DFT results

GaAlGeO5 (space group P2/m), no spin
functional: r²SCAN+U
V/N: 10.0 A^3/atom

BaCuFeF₆ (space group P2₁/c)
functional: r²SCAN+U
volumetric mass density: 4.75 g cm⁻³
E_compound − E_competing phases: 73 meV per atom

Au₃SbSe₄ (space group P-1)
functional: r²SCAN+rVV10
volumetric mass density: 8.71 g cm⁻³
E_compound − E_competing phases: 18 meV per atom
cohesion energy: 3.26 eV atom⁻¹

MnRhTe (space group F-43m)
functional: r2SCAN
maximum local magnetic moment: 4.06 Bohr magnetons
net magnetization: 0.83 T
spin polarization ratio at the Fermi energy (absolute value): 65 %
ferromagnetic stabilization energy relative to the lowest competing magnetic order: 21 meV per magnetic atom

NbO₂F (space group R3m)
functional: r2SCAN
magnetic moment: 0.00 Bohr magnetons per atom

Ce₂Co₃P₂N₂ (space group I4/mmm)
functional: r²SCAN+rVV10
magnetic moment: 0.11 Bohr magnetons per atom

Co₃SnSi (space group R-3m)
functional: r2SCAN
V/N: 14.0 A^3/atom

VNiB (space group Pnma)
functional: r2SCAN
V/N: 9.4 A^3/atom